| Crystal | Space group | Case | Functional | Result |
|---|---|---|---|---|
| ordered W0.5Mo0.5SSe | #156 | Bi dopant on a Se site (BiSe) (site 1 of 4), 1 of 12 replaced | PBE+D3(BJ) | lattice parameter along the a axis 3.209 Å; length of lattice vector c 25.28 Å; mean distance between the dopant and its 3 nearest neighbours 2.886 Å; relative change in mean atomic volume 1.313 % |
| Fe3Sn | #225 | Pb dopant on a Sn site (PbSn), 1 of 8 replaced | DFT-PBEsol | lattice parameter along the a axis 5.930 Å; mean distance between the dopant and its 8 nearest neighbours 2.600 Å; relative change in mean atomic volume 0.742 % |
| InAl5As6 | #1 | - | DFT-r2SCAN | lattice parameter along the a axis 4.052 Å; lattice parameter b 6.669 Å; length of lattice vector c 10.72 Å |
| GaAlO3 | Cm | Ge substituting for Al (4-fold site), 25% Ge | DFT-PBE | lattice parameter along the a axis 12.30 Å; lattice parameter b 3.025 Å; length of lattice vector c 5.937 Å; mean distance between the dopant and its 4 nearest neighbours 1.915 Å; relative change in mean atomic volume 3.529 % |
| double perovskite Sr2ZnMoO6 | #87 | W dopant on a Mo site (WMo), 1 of 4 replaced | DFT-r2SCAN | lattice parameter along the a axis 5.566 Å; length of lattice vector c 8.022 Å; mean distance between the dopant and its 6 nearest neighbours 1.917 Å; relative change in mean atomic volume 0.153 % |
| cubic perovskite BaZrO3 | - | N dopant on an O site (NO), 4.17% N-doped | DFT-PBEsol | lattice parameter along the a axis 4.196 Å; mean distance between the dopant and its 2 nearest neighbours 2.112 Å; relative change in mean atomic volume 0.370 % |
| ordered Sn0.5Si1.5GeC | #25 | Sb dopant on a Ge site (SbGe) (2-fold site), +3% biaxial strain in the (001) plane (indexed on the ordered cell), 1 in 8 | DFT-PBEsol | lattice parameter along the a axis 3.222 Å; lattice parameter b 8.071 Å; length of lattice vector c 5.368 Å; mean distance between the dopant and its 2 nearest neighbours 2.614 Å; relative change in mean atomic volume 1.490 % |
| ordered W0.25Mo0.75S2 | #25 | P dopant on a S site (PS) (site 1 of 4), 1 of 16 replaced | r2SCAN+D3(BJ) | lattice parameter along the a axis 3.184 Å; lattice parameter b 12.13 Å; length of lattice vector c 5.511 Å; mean distance between the dopant and its 3 nearest neighbours 2.407 Å; relative change in mean atomic volume -0.825 % |
| rhombohedral NaNbO3 | #161 | N dopant on an O site (NO), 8.33% N-doped | DFT-PBEsol | lattice parameter along the a axis 5.517 Å; length of lattice vector c 13.73 Å; mean distance between the dopant and its 2 nearest neighbours 2.009 Å; relative change in mean atomic volume 1.067 % |
| ordered Sn0.25Ge0.375Si0.375 | #6 | - | DFT-r2SCAN | lattice parameter along the a axis 7.112 Å; lattice parameter b 4.106 Å; length of lattice vector c 7.134 Å |
| ordered Sc0.5In0.5N | #123 | C dopant on a N site (CN) (next to 2 In and 4 Sc), 1 of 16 replaced | DFT-PBEsol | lattice parameter along the a axis 3.234 Å; length of lattice vector c 4.588 Å; mean distance between the dopant and its 6 nearest neighbours 2.288 Å; relative change in mean atomic volume 0.507 % |
| TiNb2TaC4 | #10 | Sc dopant on a Ta site (ScTa), 1 of 4 replaced | DFT-r2SCAN | lattice parameter along the a axis 5.446 Å; lattice parameter b 3.146 Å; length of lattice vector c 5.451 Å; mean distance between the dopant and its 6 nearest neighbours 2.254 Å; relative change in mean atomic volume 0.484 % |